According to rev-vdW-DF2, an ordered monolayer of the thiol C4H10S (R-SH → RS* + H*, R = butyl, H* on a surface anion) on pristine (1̄11) facet of monoclinic-phase HfO₂ (surface density 4.58 molecules per nm², 2 in each cell) (remark: not checked against measurements; protons moved, so the layer isn't quite the equation's product) has a reaction energy per molecule relative to the uncoated surface and gas-phase molecules (negative = favorable) of -1.42 eV and a reaction energy per unit area relative to the uncoated surface and gas-phase molecules (negative = favorable) of -6.5 eV/nm². At the rev-vdW-DF2 level, OH on clean W(110) (intact molecule, surface coverage 0.88 nm^-2) shows a shortest bond from adsorbate O to surface W of 2.13 Å. According to r2SCAN+rVV10, a short-circuited TiN(111)/Zn₀.₆₇Mg₀.₃₃O(0001)/TiN(111) capacitor with a wurtzite film and Ti-terminated electrodes (8 cation planes thick, ordered alloy with zigzag chains of the rarer cation, rock-salt TiN strained to fit the film, single domain, at the interface that the polarization points away from) (remark: not checked against measurements; the electrode is strained by up to 6.1%; an interface reacted) has an areal density of Mg(film)–Ti(electrode) contacts of 11.0 per nm², a shortest distance from a film magnesium atom to an electrode titanium atom of 2.99 Å and an average Mg(film)–Ti(electrode) contact distance of 2.99 Å. According to r²SCAN, N at an interstitial site in ordered Hf₀.₅Zr₀.₅O₂ (Cmmm) (remark: the spin is unsure; a lower state may be missing) has a number of unpaired electrons (q = +3) of 0.0, a number of unpaired electrons (q = +2) of 1, a number of unpaired electrons (q = +1) of 2, a number of unpaired electrons (q = 0) of 1, a number of unpaired electrons (q = -1) of 0.0 and a number of unpaired electrons (q = -3) of 0.0.